First-principles data

Ba<sub>3</sub>As<sub>2</sub>Sb [P-62m] was studied in DFT (PBEsol), where its elastic constant C44 equals 18.77 GPa, its Poisson's ratio (Hill average) equals 0.310, its longitudinal speed of sound in a polycrystal equals 3.284 km/s, its transverse speed of sound in a polycrystal equals 1.724 km/s and its elastic Debye temperature equals 172.1 K.
ordered Zn<sub>2</sub>Sn<sub>0.5</sub>Ge<sub>0.5</sub>O<sub>4</sub> [C2/m] was studied in DFT (PBEsol), where its energy of formation equals -1.50 eV/atom.